Formula	Symmetry	Case	Method	Static frequency of the lowest optical mode at Γ at 300 K by SCPH in a learned potential [cm⁻¹]
elpasolite K₂NaScF₆	-	temperature: 300	PET-MAD, anharmonic (SCPH), static frequency at 300 K, on a structure that the potential relaxed and DFT didn't	-29
cubic Cs₆OTe₂	Fm-3m	temperature: 300	PET-OMAD, anharmonic (SCPH), static frequency at 300 K (on a structure that the potential relaxed and DFT didn't)	21
rhombohedral CuSn₃SbTe₅	R3m	temperature: 300	PET-OMAD, anharmonic (SCPH), static frequency at 300 K (on a structure that the potential relaxed and DFT didn't)	28
monoclinic ordered Hg₀.₅Cd₁.₅PI	P2₁	temperature: 300	PET-MAD, anharmonic (SCPH), static frequency at 300 K (on a structure that the potential relaxed and DFT didn't)	23
rhombohedral NaCd₄P₃	R-3m	temperature: 300	PET-OMAD, anharmonic (SCPH), static frequency at 300 K (on a structure that the potential relaxed and DFT didn't)	40
CsGeI3	Pm-3m	temperature: 300	PET-OMAD, anharmonic (SCPH), static frequency at 300 K (on a structure that the potential relaxed and DFT didn't)	-8
triclinic Na₂SbAsSe₄	P1	temperature: 300	PET-MAD, anharmonic (SCPH), static frequency at 300 K, on a structure that the potential relaxed and DFT didn't	44
trigonal Hf₃PdPt₂Sn₃	P3m1	temperature: 300	PET-OMAD, anharmonic (SCPH), static frequency at 300 K, on a structure that the potential relaxed and DFT didn't	58
Cs2RbKO4	Pmm2	temperature: 300	PET-OMAD, anharmonic (SCPH), static frequency at 300 K (on a structure that the potential relaxed and DFT didn't)	15
monoclinic Ca₂Ti₃O₈	C2/m	temperature: 300	PET-MAD, anharmonic (SCPH), static frequency at 300 K, on a structure that the potential relaxed and DFT didn't	106
Ag2CaHgF6	R-3	temperature: 300	PET-OMAD, anharmonic (SCPH), static frequency at 300 K (on a structure that the potential relaxed and DFT didn't)	6
Zn2SbN3	Imm2	temperature: 300	PET-MAD, anharmonic (SCPH), static frequency at 300 K, on a structure that the potential relaxed and DFT didn't	131